Relaxed structures from a DFT study of interstitial K at the perfect screw dislocation in Si (Fd-3m)

They can include metastable forms and reference structures, such as a clean host or a free molecule. Learned potentials proposed many of the starting structures, and made any amorphous part.

The defect in the dipole's cell (KSi576, charge +3), relaxed in r2SCAN:
577
Lattice="20.3435 -18.8596 1.9249 19.8426 18.8596 -1.9245 0 0 15.3992" pbc="T T T"
Si 28.884 9.819 -0.91
Si 13.281 8.963 -0.714
Si 26.643 9.094 -0.711
Si 13.272 6.607 -0.64
Si 15.507 9.748 -0.564
Si 24.412 13.014 -0.57
Si 17.757 5.866 -0.473
Si 24.425 5.931 -0.519
Si 19.973 6.673 -0.454
Si 19.972 9.031 -0.506
Si 22.19 9.841 -0.535
Si 15.517 12.103 -0.541
Si 22.193 12.201 -0.492
Si 17.732 12.912 -0.474
Si 17.727 15.268 -0.355
Si 17.779 3.511 -0.324
Si 19.931 16.093 -0.313
Si 13.562 -0.455 0.047
Si 15.725 0.358 -0.031
Si 19.875 18.443 -0.041
Si 5.61 0.445 0.079
Si 28.568 0.579 0.167
Si 24.628 -3.515 0.371
Si 13.499 -2.815 0.367
Si 5.488 2.79 0.359
Si 34.443 3.41 0.446
Si 26.843 -2.705 0.483
Si 33.864 -0.662 0.533
Si 7.717 3.517 0.605
Si 11.303 -6.02 0.739
Si 11.315 -3.701 0.654
Si 7.709 5.893 0.697
Si 29.152 -6.681 0.796
Si 31.756 0.289 0.784
Si 32.17 2.66 0.831
Si 30.002 6.665 0.936
Si 9.926 9.027 0.948
Si 9.923 6.661 1.037
Si 30.014 9.027 0.97
Si 9.051 -6.681 1.068
Si 31.395 -5.984 1.093
Si 31.417 -3.646 1.104
Si 27.74 6.024 1.206
Si 12.16 9.775 1.169
Si 33.655 -2.893 1.261
Si 12.195 2.676 1.342
Si 27.718 3.709 1.28
Si 14.402 5.84 1.329
Si 25.54 9.857 1.259
Si 25.545 12.221 1.308
Si 14.359 12.975 1.33
Si 6.768 -2.657 1.382
Si 16.626 6.631 1.429
Si 23.316 6.704 1.417
Si 16.627 8.986 1.372
Si 23.316 9.064 1.374
Si 18.845 9.795 1.416
Si 4.552 -3.482 1.498
Si 25.546 2.789 1.541
Si 14.414 3.482 1.485
Si 21.099 5.897 1.477
Si 18.845 12.152 1.45
Si 21.061 12.961 1.452
Si 10.281 -0.548 1.604
Si 35.899 0.327 1.583
Si 18.907 2.725 1.631
Si 21.116 3.539 1.619
Si 21.04 15.317 1.59
Si 25.464 0.425 1.846
Si 23.305 -0.386 1.921
Si 2.214 0.415 1.909
Si 12.399 0.354 1.882
Si 18.977 0.374 1.904
Si 16.772 -0.438 1.952
Si 6.684 -0.333 2.029
Si 19.184 -16.136 2.185
Si 21.386 -15.304 2.205
Si 21.278 -3.549 2.201
Si 16.827 -2.793 2.189
Si 23.488 -2.73 2.243
Si 35.685 2.683 2.249
Si 21.353 -12.948 2.345
Si 19.083 -6.713 2.344
Si 21.303 -5.905 2.348
Si 14.615 -3.595 2.296
Si 4.364 3.58 2.286
Si 16.854 -12.253 2.401
Si 23.57 -12.142 2.411
Si 16.861 -9.885 2.446
Si 23.571 -9.782 2.439
Si 19.086 -9.075 2.394
Si 14.627 -5.952 2.436
Si 14.62 -13.066 2.51
Si 25.803 -6.614 2.491
Si 28.064 -3.463 2.503
Si 10.153 -2.769 2.519
Si 25.792 -8.972 2.566
Si 28.682 0.602 2.612
Si 12.406 -9.095 2.657
Si 12.412 -6.746 2.651
Si 28.043 -5.838 2.658
Si 8.809 2.874 2.65
Si 31.085 3.554 2.804
Si 31.123 5.902 2.831
Si 30.709 -0.437 2.897
Si 8.714 0.569 2.932
Si 28.887 9.834 2.942
Si 30.329 -2.774 2.964
Si 11.054 5.856 3.027
Si 32.505 -6.728 3.068
Si 7.934 -5.862 3.053
Si 28.849 2.873 3.126
Si 13.273 9.005 3.136
Si 7.948 -3.493 3.161
K 33.646 0.562 3.231
Si 11.055 3.488 3.176
Si 13.277 6.64 3.212
Si 26.652 6.723 3.194
Si 26.656 9.08 3.166
Si 34.69 -3.49 3.343
Si 24.433 5.929 3.339
Si 19.972 9.024 3.337
Si 15.493 9.802 3.258
Si 22.191 9.832 3.309
Si 15.483 12.172 3.27
Si 22.194 12.191 3.35
Si 24.412 13.002 3.264
Si 17.754 5.853 3.37
Si 19.971 6.666 3.389
Si 17.713 12.943 3.368
Si 36.927 -2.786 3.49
Si 3.402 -2.716 3.474
Si 15.555 2.692 3.463
Si 17.771 3.497 3.519
Si 24.447 3.571 3.47
Si 17.69 15.301 3.493
Si 19.904 16.106 3.535
Si 22.238 2.761 3.563
Si 36.809 -0.438 3.68
Si 26.774 -0.346 3.704
Si 3.254 -0.377 3.822
Si 15.596 0.349 3.828
Si 22.278 0.409 3.84
Si 39.036 0.383 3.809
Si 19.809 18.457 3.803
Si 13.372 -0.463 3.928
Si 20.093 -0.412 3.857
Si 5.414 0.443 3.897
Si 22.499 -16.094 4.11
Si 18.05 -15.353 4.15
Si 17.951 -3.577 4.126
Si 20.163 -2.765 4.101
Si 24.66 -3.484 4.217
Si 13.486 -2.807 4.214
Si 5.474 2.802 4.212
Si 17.998 -12.996 4.3
Si 24.69 -12.923 4.337
Si 20.222 -12.185 4.28
Si 20.22 -9.826 4.318
Si 15.753 -6.734 4.347
Si 22.445 -6.657 4.293
Si 17.97 -5.934 4.265
Si 26.89 -2.665 4.318
Si 34.433 3.442 4.339
Si 15.751 -9.094 4.387
Si 22.444 -9.017 4.352
Si 24.67 -5.846 4.379
Si 13.516 -12.245 4.483
Si 26.912 -12.134 4.501
Si 13.532 -9.889 4.537
Si 26.916 -9.776 4.507
Si 11.256 -3.527 4.465
Si 7.657 3.694 4.491
Si 11.264 -5.902 4.573
Si 7.669 6.015 4.56
Si 29.143 -9.016 4.742
Si 29.149 -6.651 4.654
Si 32.072 2.776 4.764
Si 29.998 6.693 4.804
Si 9.927 9.044 4.794
Si 30.005 9.046 4.825
Si 9.048 -6.663 4.922
Si 9.919 6.682 4.879
Si 31.381 -5.923 4.953
Si 31.39 -3.57 4.984
Si 31.464 0.438 5.029
Si 12.149 9.814 5.024
Si 27.79 5.891 5.079
Si 25.528 9.877 5.102
Si 6.779 -2.692 5.197
Si 12.204 2.647 5.216
Si 27.792 3.511 5.186
Si 14.401 5.83 5.169
Si 16.624 8.995 5.188
Si 23.313 9.062 5.221
Si 25.533 12.23 5.156
Si 14.377 12.932 5.205
Si 4.56 -3.5 5.33
Si 33.578 -2.748 5.334
Si 14.421 3.466 5.334
Si 21.094 5.898 5.322
Si 16.623 6.634 5.261
Si 23.31 6.703 5.264
Si 18.846 9.798 5.253
Si 18.847 12.158 5.279
Si 21.067 12.967 5.288
Si 8.694 0.537 5.449
Si 25.566 2.788 5.404
Si 21.051 15.326 5.418
Si 18.902 2.723 5.472
Si 21.111 3.542 5.462
Si 6.58 -0.368 5.726
Si 18.959 0.372 5.728
Si 25.705 0.445 5.662
Si 35.701 0.363 5.733
Si 16.771 -0.442 5.752
Si 23.475 -0.375 5.756
Si 2.181 0.416 5.788
Si 12.292 0.322 5.873
Si 19.159 -16.131 6.045
Si 16.821 -2.793 6.027
Si 33.483 -0.439 6.018
Si 21.373 -15.316 6.054
Si 14.611 -3.598 6.14
Si 21.3 -3.534 6.053
Si 23.522 -2.72 6.097
Si 4.355 3.578 6.14
Si 21.351 -12.957 6.192
Si 19.09 -9.066 6.245
Si 19.092 -6.703 6.196
Si 21.315 -5.893 6.198
Si 35.65 2.701 6.164
Si 16.856 -12.245 6.254
Si 23.572 -12.149 6.259
Si 16.864 -9.876 6.297
Si 23.572 -9.789 6.288
Si 25.802 -6.628 6.343
Si 14.629 -5.954 6.275
Si 14.615 -13.041 6.371
Si 25.799 -8.996 6.412
Si 28.031 -3.448 6.379
Si 8.817 2.76 6.356
Si 12.401 -9.087 6.481
Si 12.404 -6.73 6.453
Si 28.029 -5.828 6.519
Si 10.165 -2.883 6.509
Si 31.05 3.631 6.731
Si 31.109 5.963 6.712
Si 10.262 -0.577 6.782
Si 28.882 9.832 6.8
Si 32.489 -6.677 6.939
Si 7.92 -5.86 6.909
Si 30.278 -2.771 6.871
Si 11.036 5.849 6.864
Si 7.92 -3.495 7.036
Si 30.495 -0.431 7.033
Si 11.023 3.481 6.995
Si 13.269 6.618 7.046
Si 26.641 6.736 6.995
Si 13.276 8.978 6.963
Si 26.648 9.085 6.988
Si 15.507 9.749 7.1
Si 15.518 12.1 7.107
Si 24.417 13.014 7.117
Si 28.86 2.81 7.182
Si 17.759 5.863 7.207
Si 24.43 5.928 7.182
Si 19.974 6.672 7.234
Si 19.975 9.03 7.178
Si 22.194 9.839 7.154
Si 22.198 12.199 7.192
Si 17.731 12.918 7.211
Si 34.708 -3.568 7.252
Si 3.422 -2.717 7.305
Si 15.571 2.697 7.315
Si 24.44 3.572 7.321
Si 17.727 15.275 7.33
Si 36.923 -2.786 7.366
Si 22.231 2.763 7.404
Si 17.78 3.509 7.363
Si 19.933 16.096 7.373
Si 36.83 -0.439 7.624
Si 22.29 0.408 7.631
Si 19.869 18.45 7.607
Si 13.561 -0.456 7.741
Si 3.378 -0.373 7.655
Si 20.082 -0.408 7.677
Si 26.681 -0.357 7.719
Si 15.722 0.356 7.662
Si 39.033 0.384 7.678
Si 5.602 0.445 7.765
Si 20.159 -2.759 7.942
Si 22.486 -16.09 7.967
Si 18.024 -15.348 8.003
Si 17.946 -3.567 7.97
Si 32.468 0.341 8.036
Si 20.224 -12.184 8.124
Si 22.443 -6.66 8.144
Si 17.967 -5.925 8.113
Si 24.655 -3.496 8.082
Si 13.499 -2.815 8.064
Si 28.754 0.608 8.137
Si 5.484 2.789 8.055
Si 18.004 -12.992 8.15
Si 24.688 -12.924 8.195
Si 20.222 -9.826 8.166
Si 15.753 -9.083 8.239
Si 22.444 -9.02 8.199
Si 15.748 -6.724 8.197
Si 24.665 -5.855 8.231
Si 26.876 -2.682 8.225
Si 34.521 3.492 8.165
Si 7.714 3.515 8.301
Si 13.518 -12.215 8.354
Si 26.903 -12.119 8.397
Si 13.524 -9.853 8.386
Si 26.911 -9.767 8.383
Si 11.304 -6.02 8.439
Si 11.315 -3.701 8.352
Si 32.305 2.702 8.423
Si 7.705 5.889 8.393
Si 29.153 -6.649 8.509
Si 29.146 -9.018 8.595
Si 9.924 9.016 8.642
Si 9.92 6.653 8.732
Si 29.992 6.723 8.683
Si 30.009 9.07 8.697
Si 9.05 -6.672 8.771
Si 31.365 -5.869 8.841
Si 31.363 -3.483 8.928
Si 27.738 6.043 8.927
Si 12.158 9.76 8.854
Si 12.195 2.675 9.036
Si 27.711 3.728 9.028
Si 14.403 5.836 9.012
Si 16.637 8.967 9.035
Si 25.536 9.863 8.952
Si 25.541 12.225 9.002
Si 14.414 12.836 9.029
Si 6.774 -2.662 9.072
Si 16.63 6.617 9.109
Si 23.31 6.709 9.111
Si 23.312 9.068 9.07
Si 18.851 9.784 9.1
Si 18.859 12.138 9.124
Si 21.071 12.955 9.136
Si 4.558 -3.483 9.182
Si 33.609 -2.795 9.217
Si 14.414 3.479 9.174
Si 21.093 5.901 9.171
Si 10.287 -0.55 9.301
Si 18.9 2.731 9.324
Si 25.543 2.803 9.263
Si 21.109 3.543 9.31
Si 21.06 15.31 9.266
Si 16.767 -0.436 9.644
Si 23.333 -0.379 9.616
Si 2.21 0.418 9.574
Si 12.402 0.352 9.578
Si 18.969 0.378 9.589
Si 25.499 0.44 9.551
Si 35.762 0.364 9.623
Si 6.693 -0.335 9.708
Si 19.149 -16.126 9.895
Si 21.361 -15.309 9.905
Si 21.28 -3.54 9.9
Si 16.827 -2.79 9.884
Si 23.489 -2.722 9.944
Si 33.593 -0.492 9.865
Si 21.343 -12.952 10.043
Si 19.091 -6.7 10.043
Si 21.309 -5.896 10.047
Si 14.616 -3.591 9.994
Si 35.664 2.703 10.02
Si 4.358 3.575 9.982
Si 16.885 -12.218 10.105
Si 23.562 -12.146 10.109
Si 16.877 -9.859 10.147
Si 23.566 -9.786 10.138
Si 19.099 -9.058 10.093
Si 14.631 -5.947 10.135
Si 14.662 -13.009 10.221
Si 25.796 -6.62 10.199
Si 10.153 -2.77 10.219
Si 25.786 -8.977 10.268
Si 28.053 -3.48 10.262
Si 8.81 2.871 10.346
Si 12.411 -9.085 10.364
Si 12.415 -6.738 10.352
Si 28.034 -5.852 10.378
Si 31.156 3.482 10.456
Si 31.152 5.855 10.511
Si 8.717 0.567 10.623
Si 28.79 0.609 10.621
Si 11.053 5.844 10.722
Si 28.882 9.85 10.664
Si 32.515 -6.748 10.754
Si 7.932 -5.858 10.757
Si 13.285 8.969 10.816
Si 7.946 -3.49 10.861
Si 30.262 -2.742 10.898
Si 28.88 2.914 10.865
Si 11.055 3.48 10.873
Si 13.28 6.615 10.901
Si 26.632 6.755 10.893
Si 26.645 9.105 10.867
Si 15.524 9.713 10.949
Si 15.549 12.05 10.948
Si 34.783 -3.689 11.048
Si 24.419 5.943 11.041
Si 19.968 9.025 11.034
Si 22.187 9.834 11.007
Si 22.191 12.193 11.048
Si 24.409 13.003 10.963
Si 17.749 5.86 11.068
Si 19.967 6.667 11.087
Si 17.75 12.895 11.056
Si 36.97 -2.813 11.196
Si 3.418 -2.72 11.159
Si 15.551 2.695 11.16
Si 17.767 3.503 11.216
Si 24.421 3.586 11.172
Si 17.757 15.249 11.166
Si 19.955 16.088 11.224
Si 22.217 2.769 11.26
Si 36.995 -0.453 11.413
Si 26.75 -0.337 11.436
Si 3.275 -0.378 11.482
Si 20.072 -0.409 11.541
Si 15.595 0.352 11.524
Si 22.25 0.416 11.511
Si 39.168 0.38 11.51
Si 19.947 18.442 11.476
Si 13.373 -0.461 11.627
Si 5.43 0.439 11.573
Si 22.492 -16.094 11.802
Si 17.945 -3.575 11.824
Si 20.153 -2.761 11.796
Si 18.035 -15.348 11.865
Si 24.634 -3.486 11.925
Si 13.487 -2.806 11.914
Si 30.388 -0.535 11.916
Si 32.557 0.301 11.917
Si 5.475 2.797 11.903
Si 18.01 -12.99 12.007
Si 24.684 -12.93 12.034
Si 20.228 -12.182 11.982
Si 20.222 -9.823 12.019
Si 15.753 -6.73 12.047
Si 22.439 -6.658 11.994
Si 17.97 -5.931 11.964
Si 26.852 -2.667 12.039
Si 34.518 3.477 12.016
Si 15.757 -9.089 12.09
Si 22.443 -9.019 12.052
Si 24.661 -5.85 12.083
Si 13.537 -12.239 12.195
Si 26.906 -12.148 12.198
Si 13.536 -9.886 12.242
Si 26.908 -9.793 12.205
Si 11.255 -3.524 12.167
Si 7.656 3.686 12.187
Si 11.264 -5.897 12.276
Si 32.311 2.651 12.293
Si 7.664 6.004 12.258
Si 29.139 -9.049 12.442
Si 29.152 -6.692 12.358
Si 30.011 6.646 12.488
Si 9.927 9.012 12.493
Si 30.015 9.015 12.522
Si 9.044 -6.65 12.635
Si 9.916 6.658 12.579
Si 31.405 -6.029 12.67
Si 31.442 -3.706 12.731
Si 12.165 9.73 12.72
Si 27.771 5.931 12.769
Si 25.518 9.889 12.808
Si 6.778 -2.691 12.9
Si 12.205 2.646 12.918
Si 27.758 3.574 12.86
Si 14.401 5.827 12.874
Si 16.629 8.982 12.915
Si 23.304 9.071 12.925
Si 25.526 12.24 12.861
Si 14.441 12.756 12.871
Si 4.559 -3.499 13.029
Si 33.696 -2.986 12.977
Si 14.422 3.464 13.037
Si 21.084 5.904 13.025
Si 16.626 6.624 12.977
Si 23.299 6.712 12.968
Si 18.85 9.788 12.962
Si 18.855 12.145 12.992
Si 21.071 12.961 12.997
Si 8.691 0.534 13.146
Si 25.544 2.794 13.092
Si 21.061 15.319 13.131
Si 18.891 2.73 13.175
Si 21.098 3.547 13.164
Si 25.597 0.442 13.328
Si 6.573 -0.368 13.424
Si 23.397 -0.378 13.435
Si 35.95 0.328 13.366
Si 18.953 0.377 13.425
Si 16.766 -0.44 13.452
Si 2.275 0.417 13.474
Si 33.896 -0.723 13.55
Si 12.293 0.322 13.575
Si 19.172 -16.135 13.745
Si 16.818 -2.792 13.728
Si 21.379 -15.316 13.756
Si 14.609 -3.599 13.841
Si 21.279 -3.537 13.752
Si 23.489 -2.721 13.795
Si 4.367 3.579 13.838
Si 21.354 -12.959 13.895
Si 19.096 -9.059 13.947
Si 19.089 -6.701 13.897
Si 21.308 -5.895 13.899
Si 35.66 2.648 13.854
Si 16.881 -12.223 13.958
Si 23.572 -12.156 13.961
Si 16.876 -9.863 14.001
Si 23.565 -9.799 13.988
Si 25.785 -6.655 14.04
Si 14.627 -5.955 13.977
Si 14.659 -13.023 14.079
Si 25.791 -9.016 14.111
Si 28.007 -3.513 14.057
Si 8.817 2.757 14.056
Si 12.401 -9.091 14.183
Si 12.403 -6.733 14.154
Si 28.012 -5.878 14.212
Si 10.163 -2.881 14.212
Si 31.103 3.434 14.321
Si 30.263 -0.569 14.439
Si 31.127 5.821 14.359
Si 10.261 -0.575 14.482
Si 32.533 -6.793 14.622
Si 7.914 -5.85 14.618
Si 30.257 -2.898 14.565
Si 11.036 5.844 14.57
Si 7.915 -3.487 14.743
Si 11.023 3.477 14.699
Si 26.632 6.75 14.694
Si 28.839 2.802 14.783
Si 34.822 -3.797 14.868
Si 36.989 -2.861 15.026
Si 3.429 -2.72 15.014
Si 15.57 2.7 15.023
Si 24.428 3.573 15.014
Si 22.22 2.764 15.102
Si 37.115 -0.501 15.181
Si 22.263 0.409 15.333
Si 39.228 0.382 15.348
Si 3.392 -0.377 15.378
Si 20.064 -0.41 15.379
Si 26.513 -0.403 15.352
Si 20.148 -2.763 15.646
Si 22.506 -16.092 15.661
Si 18.028 -15.367 15.711
Si 17.938 -3.572 15.673
Si 20.224 -12.193 15.829
Si 22.432 -6.671 15.843
Si 17.961 -5.931 15.814
Si 18.005 -13.007 15.855
Si 24.692 -12.926 15.896
Si 20.218 -9.834 15.868
Si 15.744 -9.094 15.94
Si 22.439 -9.029 15.9
Si 15.741 -6.734 15.899
Si 24.653 -5.87 15.926
Si 13.508 -12.243 16.038
Si 26.905 -12.127 16.098
Si 13.515 -9.875 16.086
Si 26.908 -9.778 16.082
Si 29.144 -9.04 16.292
